PBEsol on HSE06 geometries run on SiO2/4H-SiC stack with (0001) and (000-1) interfaces, Si dangling bond (backed by three C) with added SH (charge +1; spin moment 1 μB; 0.7 Å into the amorphous SiO2 from the interface at the Si face (0001) of 4H-SiC; nearest its centre are S at 0.8 Å, H at 1.3 Å and Si at 1.7 Å) in a stack (remark: atoms' shifts narrowly missed their lab check; one small model of the interface) finished: defect-induced initial-state Si 2p core-level shift for one atom 1.7 Å from the defect center = 1.57 eV, defect-induced initial-state C 1s binding-energy shift for one atom 2.6 Å from the defect center (lower-valued of 2 site types at that distance) = 0.69 eV, defect-induced initial-state C 1s binding-energy shift for one atom 2.6 Å from the defect center (higher-valued of 2 site types at that distance) = 0.75 eV, defect-induced initial-state O 1s binding-energy shift for one atom 2.6 Å from the defect center (lower-valued of 2 site types at that distance) = 0.84 eV, defect-induced initial-state O 1s binding-energy shift for one atom 2.6 Å from the defect center (higher-valued of 2 site types at that distance) = 1.21 eV, defect-induced initial-state O 1s core-level shift for one atom 2.8 Å from the defect center = 0.74 eV
PBEsol on HSE06 geometries run on HfO2/SiO2 on Si0.75Ge0.25(001) strained to Si, interstitial H (charge -1; 1.3 Å into the amorphous SiO2 from the Si0.75Ge0.25/SiO2 interface at the channel's lower face; nearest its centre are H at 0.0 Å, Si at 1.5 Å and H at 2.3 Å) in a stack (remark: atoms' shifts narrowly missed their lab check; one small model of the interface; the alloy is an ordered stand-in) finished: defect-induced initial-state Si 2p binding-energy shift for one atom 3.2 Å from the defect center (lower-valued of 2 site types at that distance) = -0.30 eV, defect-induced initial-state Si 2p binding-energy shift for one atom 3.2 Å from the defect center (higher-valued of 2 site types at that distance) = -0.11 eV, defect-induced initial-state Si 2p core-level shift for one atom 3.4 Å from the defect center = -0.19 eV, defect-induced initial-state O 1s core-level shift for one atom 3.5 Å from the defect center = -0.08 eV, defect-induced initial-state O 1s core-level shift for one atom 3.6 Å from the defect center = -0.07 eV, defect-induced initial-state O 1s core-level shift for one atom 3.7 Å from the defect center = -0.13 eV
PBEsol on HSE06 geometries run on o-Hf0.5Zr0.5O2(100) on a-SiO2, O vacancy (charge 0; 5.8 Å into the amorphous SiO2 from the interface; nearest its centre are Si at 1.2 Å, Si at 1.3 Å and O at 2.1 Å) in a stack (remark: atoms' shifts narrowly missed their lab check; one small model of the interface; the alloy is an ordered stand-in) finished: defect-induced Si 2p BE shift without final-state effects (one atom 3.8 Å from the defect center, 2nd highest signed value of the 3 site types there) = -0.02 eV, defect-induced Si 2p core-level binding energy shift (initial-state approximation, single atom at 3.8 Å from the defect centre, highest-valued of 3 groups there) = 0.06 eV, initial-state ΔBE(O 1s) due to the defect (avg. of 2 atoms, 4.0 Å from defect center) = -0.07 eV
PBEsol on HSE06 geometries run on Si4O5N2 layer on the (001) surface of silicon, Si dangling bond (backed by three Si, a centre of the Pb family) with added OH (charge 0; 0.7 Å into the Si from the interface; nearest its centre are O at 0.5 Å, H at 1.0 Å and Si at 1.3 Å) in a stack (remark: atoms' shifts narrowly missed their lab check; one small model of the interface) finished: defect-induced initial-state Si 2p core-level shift for one atom 1.3 Å from the defect center = 0.52 eV, defect-induced initial-state Si 2p core-level shift for one atom 2.5 Å from the defect center = 0.04 eV, defect-induced initial-state N 1s core-level shift for one atom 2.6 Å from the defect center = 0.28 eV, defect-induced initial-state Si 2p core-level shift for one atom 2.8 Å from the defect center = -0.11 eV, defect-induced initial-state O 1s core-level shift for one atom 2.9 Å from the defect center = 0.05 eV, defect-induced initial-state Si 2p core-level shift for one atom 3.0 Å from the defect center = -0.04 eV